{"compound": "Sb₂Se₃", "space_group": "Pnma", "system": "two-dimensional crystal, 1L", "method": "PBE+D3(BJ)", "cleavage energy [J/m²]": 0.55}
{"compound": "Ti2SeS", "space_group": "P-6m2", "system": "(11-20) surface, 8.2 Å film", "method": "vdW-DF-cx", "vacuum work function [eV]": 3.56}
{"compound": "sylvanite AuAgTe₄", "system": "S atom occupying a Te lattice site (S_Te) (3-fold site), substitution level 1/16", "method": "SevenNet-l3i5 (machine-learned potential)", "substitution energy [eV]": 0.19}
{"compound": "LiBC", "space_group": "P6₃/mmc", "system": "(11-20)-oriented surface, film thickness 4.1 Å", "method": "LDA", "CBM depth below vacuum [eV]": 3.84}
{"compound": "Pb2TiTaO6", "space_group": "P4/mmm", "system": "neutral Pb vacancy, 30-atom cell, from the pure elements", "method": "r2SCAN", "formation enthalpy [eV]": -1.52}
{"compound": "SnSi4C5", "space_group": "P3m1", "system": "neutral Sn-on-C antisite (site 5 of 5), 30-atom cell, from the pure elements", "method": "PBE", "formation enthalpy [eV]": 6.28}
{"compound": "LiC6", "space_group": "P6/mmm", "system": "(10-10) surface, 11.2 Å film", "method": "PBEsol", "vacuum work function [eV]": 5.56}
{"compound": "BaSnS₂ (barium tin sulfide)", "system": "thin film exposing the (010) face, ~12 Å thick, outermost Ba replaced by Sr", "method": "HSE06@PBE", "E_vac − E_VBM [eV]": 4.42}
{"compound": "AlB2N2P", "space_group": "Cm", "system": "neutral Al vacancy, 36-atom cell", "method": "r2SCAN+D3(BJ)", "average displacement of first-nearest-neighbor atoms away from the defect site [Å]": 0.040, "displacement d_max of the most displaced host atom [Å]": 0.288}
{"compound": "LaRhGe₃ (lanthanum rhodium germanide)", "space_group": "I4mm", "system": "(100)-oriented surface, film thickness 6.6 Å", "method": "PBEsol", "surface energy per unit area [J/m²]": 1.13}
{"compound": "Pd2Ni5", "space_group": "C2/m", "method": "PET-OMat-S (machine-learned potential)", "VRH shear modulus G [GPa]": 70.59, "VRH Young's modulus [GPa]": 188.3, "ν_VRH": 0.334, "isotropic aggregate VP [km/s]": 5.359, "speed of sound (shear waves, polycrystal) [km/s]": 2.675, "Debye temperature from elastic constants [K]": 388.4}
{"compound": "TaNbVN3", "space_group": "P-6", "system": "S substituting for N, 5.56% S", "method": "r2SCAN+rVV10", "DOS near EF (about ±0.4 eV) [states/eV per atom]": 0.257}
{"compound": "anatase-type ZrO₂", "system": "(001)-oriented surface, film thickness 8.0 Å", "method": "SCAN", "CBM depth below vacuum [eV]": 2.40, "experiment": "ZrO2 (phase not stated): electron affinity = 2.5 eV"}
{"compound": "B3 BeTe", "system": "(110)-oriented surface, film thickness 7.9 Å", "method": "LAK", "CBM depth below vacuum [eV]": 3.12}
{"compound": "Mg3In2SiO8", "space_group": "P1", "system": "F substituting for O (site 3 of 8), 1 in 16", "method": "r2SCAN", "cell length a [Å]": 3.404, "lattice constant b [Å]": 5.823, "c-axis lattice parameter [Å]": 8.551, "⟨d⟩ from the doped site to its 2 NNs [Å]": 1.917, "relative variation of the volume per atom [%]": 4.316}
{"compound": "AlAs", "system": "(10-10) film, about 14 Å thick, with P for the outermost As", "method": "HSE06@PBE", "calculated Eg [eV]": 2.26}
{"compound": "MgSiO₃", "space_group": "C2/m", "system": "(001)-oriented surface, film thickness 16.7 Å", "method": "PBE", "surface energy per unit area [J/m²]": 1.44}
{"compound": "ordered Mg₀.₇₅Zn₀.₂₅O", "space_group": "Pm-3m", "system": "neutral vacancy on the O sublattice (V_O) (next to 4 Mg and 2 Zn), supercell size: 32 atoms, reference: pure elements", "method": "PBEsol", "formation enthalpy [eV]": 5.59}
{"compound": "ZrSnS4", "space_group": "P2/m", "system": "sheet, 2 layers", "method": "PBE", "E_vac − E_VBM [eV]": 6.57}
{"compound": "TiNbO₄ (titanium niobium oxide)", "space_group": "Cmmm", "system": "(100)-oriented surface, film thickness 10.0 Å", "method": "PBEsol", "remark": "doubtful: it includes the strain energy of another functional's geometry", "surface energy per unit area [J/m²]": 0.98}
{"compound": "C49 HfGe₂", "system": "Bi atom occupying a Ge lattice site (Bi_Ge) (6-fold site), 5% Bi doping", "method": "PBEsol", "cell length a [Å]": 3.824, "lattice constant b [Å]": 14.84, "c-axis lattice parameter [Å]": 3.789, "⟨d⟩ from the doped site to its 6 NNs [Å]": 2.872, "relative variation of the volume per atom [%]": 2.531}
{"compound": "La₂PtAu intermetallic", "space_group": "Amm2", "system": "Sr atom occupying a La lattice site (Sr_La) (next to 3 Au and 4 Pt), 25% Sr doping", "method": "PBEsol", "cell length a [Å]": 4.721, "lattice constant b [Å]": 3.988, "c-axis lattice parameter [Å]": 10.89, "⟨d⟩ from the doped site to its 7 NNs [Å]": 3.142, "relative variation of the volume per atom [%]": 0.950}
{"compound": "baddeleyite-type HfO₂", "system": "(010)-oriented surface, film thickness 7.7 Å", "method": "RPBE", "calculated Eg [eV]": 2.22, "experiment": "bulk HfO2 (monoclinic, P21/c): band gap = 5.7 eV"}
{"compound": "ordered Ge₀.₂₅Si₀.₇₅", "space_group": "C2/m", "system": "Ga atom occupying a Ge lattice site (Ga_Ge), substitution level 1/8", "method": "BLYP", "remark": "doubtful: it includes the strain energy of another functional's geometry", "substitution energy [eV]": 0.43}